Computed values

According to PET-OMat-S (machine-learned potential), O1 Sn1 in Fm-3m has an elastic constant C44 of 36.33 GPa, a Poisson's ratio (Hill average) of 0.352, a longitudinal speed of sound in a polycrystal of 4.631 km/s, a transverse speed of sound in a polycrystal of 2.215 km/s and an elastic Debye temperature of 289.7 K. In the lab, O1 Sn1 (P4/nmm) shows a Debye temperature of 204 K (crystalline, from Sn-119 recoil-free fraction, Mossbauer f-factor).

At the GGA-PBEsol level, CoPt3Ni2Si3 in P3m1 shows an energy of formation of -0.38 eV per atom.

At the PBE+D3(BJ) level, GeSiC2 in P-6m2 (at 2 GPa) shows a volume of 14.2 Å³ per atom.

At the HSE level, Mn2Ta2O7 in Fd-3m (no spin) shows a theoretical smallest direct gap of 0.153 eV.